TiWC (space group P2$_{1}$/c) was studied in r²SCAN, where its real part of the relative permittivity at 633 nm equals 6.1 and its Im(ε) at 633 nm equals 21.

Y$_{3}$C$_{5}$ (space group P4/mmm) was studied in r²SCAN, where its real part of the relative permittivity at 633 nm equals 0.08 and its Im(ε) at 633 nm equals 8.6.

Within r²SCAN, ScHfAu$_{4}$ (space group P4/mmm) is found to have a real part of the relative permittivity at 633 nm of 13 and an Im(ε) at 633 nm of 18.

Within r²SCAN, PrCuGe$_{2}$ (space group Cmcm) is found to have a real part of the relative permittivity at 633 nm of -3.7 and an Im(ε) at 633 nm of 23.

Within r²SCAN, half-Heusler MnCoSb is found to have a real part of the relative permittivity at 633 nm of 11 and an Im(ε) at 633 nm of 17.

Within r²SCAN, BaIr$_{2}$Cu (space group R3m) is found to have a real part of the relative permittivity at 633 nm of 4.5 and an Im(ε) at 633 nm of 13.

Ca$_{5}$Pt$_{2}$Au$_{2}$ (space group Cmce) was studied in r²SCAN, where its real part of the relative permittivity at 633 nm equals -4.6 and its Im(ε) at 633 nm equals 12.

Within r²SCAN, SrNi$_{3}$Ge$_{2}$ (space group P6$_{3}$/mmc) is found to have a real part of the relative permittivity at 633 nm of -2.8 and an Im(ε) at 633 nm of 10.

Within r²SCAN+rVV10, Ba$_{4}$Bi$_{5}$As$_{2}$ (space group P2/m) is found to have a real part of the relative permittivity at 633 nm of -3.5 and an Im(ε) at 633 nm of 10.

Ti$_{4}$Rh$_{15}$Sn (space group P4/mmm) was studied in r²SCAN, where its real part of the relative permittivity at 633 nm equals -3.8 and its Im(ε) at 633 nm equals 40.

Ti2MoNi (space group P4/mmm) was studied in r²SCAN, where its real part of the relative permittivity at 633 nm equals 8.1 and its Im(ε) at 633 nm equals 34.

Y3GeS2 (space group Immm) was studied in r²SCAN, where its real part of the relative permittivity at 633 nm equals 5.6 and its Im(ε) at 633 nm equals 7.2.

Within r²SCAN, Mg$_{4}$PdPt (space group C2/m) is found to have a real part of the relative permittivity at 633 nm of -9.6 and an Im(ε) at 633 nm of 11.

Within r²SCAN, HfVPt$_{6}$ (space group P4/mmm) is found to have a real part of the relative permittivity at 633 nm of 16 and an Im(ε) at 633 nm of 33.

YRhAl (space group Pnma) was studied in r²SCAN, where its real part of the relative permittivity at 633 nm equals -1.3 and its Im(ε) at 633 nm equals 17.

Within r²SCAN, WGa$_{4}$ (space group Im$\bar{3}$m) is found to have a real part of the relative permittivity at 633 nm of 16 and an Im(ε) at 633 nm of 11.

Within r²SCAN, La2Mg2Co (space group P4/mmm) is found to have a real part of the relative permittivity at 633 nm of -7.1 and an Im(ε) at 633 nm of 11.

Y6Ir2Ge (space group Immm) was studied in r²SCAN, where its real part of the relative permittivity at 633 nm equals 0.92 and its Im(ε) at 633 nm equals 19.

Bi4Se2S (space group R-3m) was studied in r²SCAN+rVV10, where its real part of the relative permittivity at 633 nm equals 15 and its Im(ε) at 633 nm equals 16.

Sr$_{3}$Zn$_{3}$Al$_{2}$ (space group Cmcm) was studied in r²SCAN, where its real part of the relative permittivity at 633 nm equals -5.1 and its Im(ε) at 633 nm equals 18.

Within r²SCAN, Pt$_{2}$CuGe (space group Cmcm) is found to have a real part of the relative permittivity at 633 nm of -5.9 and an Im(ε) at 633 nm of 17.

Within r²SCAN, FeCoNi$_{6}$ (space group P4/mmm) is found to have a real part of the relative permittivity at 633 nm of -13 and an Im(ε) at 633 nm of 28.

Within r²SCAN, Pd$_{8}$Ge$_{2}$P (space group C2/m) is found to have a real part of the relative permittivity at 633 nm of -0.81 and an Im(ε) at 633 nm of 20.

CuSnTe$_{2}$ (space group P2/m) was studied in r²SCAN+rVV10, where its real part of the relative permittivity at 633 nm equals 11 and its Im(ε) at 633 nm equals 15.